Computed values

- Ca2Zn4AlGa3 in C222, lattice fixed to that of Ca2Zn4AlSn3: GGA-PBEsol bulk modulus K 27 GPa
- WCu4 in I4/m: SevenNet-l3i5 (machine-learned potential) bulk modulus K 183 GPa
- FrKNaP in P-3m1: GGA-PBEsol bulk modulus K 7 GPa
- Ir4SiGe in Pmn21: PET-OMat-S (machine-learned potential) bulk modulus K 255 GPa
- Cs2Au2HfSe4 in C222: r²SCAN bulk modulus K 27 GPa
- Fe7Pd in I4/mmm: GGA-PBEsol bulk modulus K 177 GPa
- NaGaSi in P4/nmm: MACE-MPA-0 (machine-learned potential) bulk modulus K 30 GPa
- V10Os in C2/m: r²SCAN bulk modulus K 216 GPa
- LaPdSi2 in Cmcm: HSE bulk modulus K 114 GPa
- Hf5C4P in Immm: r²SCAN bulk modulus K 216 GPa
- Mo5W4Al in P4/mmm, lattice fixed to that of Ta5W4Al: r²SCAN bulk modulus K 191 GPa
- Li2CaMgCl6 in R3: GGA-PBEsol bulk modulus K 33 GPa
- CaIn in Pm-3m, lattice fixed to that of CaLi: HSE12s+SOC bulk modulus K 19 GPa
- RaBi2O6 in P-31m: r²SCAN bulk modulus K 75 GPa
- ordered Sn0.125Si0.875 in P-4m2, lattice fixed to that of GeSi7: GGA-PBEsol bulk modulus K 108 GPa
- La2CoNiC in P4/mmm: HSE bulk modulus K 99 GPa